Computed values

compound  space group  system  theory  remark  result
trigonal Al$_{2}$AgCo  P$\bar{3}$m1  -  HSE06  -  computed band gap E$_{g}$ 0.00 eV
RhCoCuAl3  Amm2  -  PET-OMat-S (machine-learned potential)  -  volume 12.9 Å³/atom
(10$\bar{1}$0) hexagonal AlZrMg surface  P$\bar{6}$2m  13.6 Å thick film  WC  -  work function Φ 3.43 eV
(100) tetragonal ordered InAs$_{0.2}$Sb$_{0.8}$ surface  I$\bar{4}$  10.2 Å thick film  WC  doubtful: it includes the strain energy of another functional's geometry  surface energy σ 0.57 J/m2
monoclinic Al$_{3}$Ga$_{2}$In$_{2}$N$_{7}$  Cm  boron on the aluminum site (BAl) (site 3 of 3), substitution level 1/6  r²SCAN  -  lattice parameter along the a axis 23.06 angstrom; cell length b 3.201 angstrom; lattice parameter c 4.499 angstrom; average of the 4 shortest interatomic distances from the doping site 1.703 angstrom; atomic volume change ΔΩ/Ω$_{0}$ -3.160 %
orthorhombic InSc$_{2}$YN$_{4}$  Cmmm  cadmium on the indium site (CdIn), substitution level 1/6  r²SCAN  -  lattice parameter along the a axis 6.512 angstrom; cell length b 9.363 angstrom; lattice parameter c 3.300 angstrom; average of the 6 shortest interatomic distances from the doping site 2.363 angstrom; atomic volume change ΔΩ/Ω$_{0}$ 0.148 %
NbVO5  Pmn21  Hf substituting for Nb, 12.5% Hf  r²SCAN  -  lattice parameter along the a axis 3.716 angstrom; cell length b 3.980 angstrom; lattice parameter c 12.41 angstrom; average of the 6 shortest interatomic distances from the doping site 2.066 angstrom; atomic volume change ΔΩ/Ω$_{0}$ -0.010 %
SrMg6Sn2  P4/mmm  neutral Mg vacancy (site 3 of 3), 36-atom cell, from the pure elements  HSE06  doubtful: it includes the strain energy of another functional's geometry  defect formation energy 0.84 eV
hexagonal CoMn$_{5}$  P$\bar{6}$2m  -  MEAM (force field)  -  lowest zone-center optical phonon frequency (negative if imaginary) 118.2 cm-1
(111) L12 ZnCu$_{3}$ surface  -  4.2 Å thick film  r²SCAN  doubtful  work function Φ 4.54 eV
orthorhombic GaFeV$_{2}$  Ama2  -  r²SCAN  -  lowest zone-center optical phonon frequency (negative if imaginary) 140.9 cm-1
(100) tetragonal Ti$_{4}$N$_{3}$ surface  I4/mmm  6.3 Å thick film  HISS  -  computed band gap E$_{g}$ 0.00 eV